Simulation summary

| Crystal | Space group | Theory | Real part ε1 of the complex permittivity for 633 nm light | Imaginary part of the relative permittivity at 633 nm |
|---|---|---|---|---|
| NiPdNbTe3 | P21/m | r²SCAN+rVV10 | 8.8 | 14 |